Calculated properties

formula, system, theory, remark, thermodynamically stable charge state for all Fermi levels in the gap of amorphous HfO2 [e]
V_O + F near the interface of a-HfO2 on a-Al2O3, distance from interface 1 into the amorphous Al2O3: 1.9 Å, r²SCAN, one site in one model; shallow levels aren't counted, 1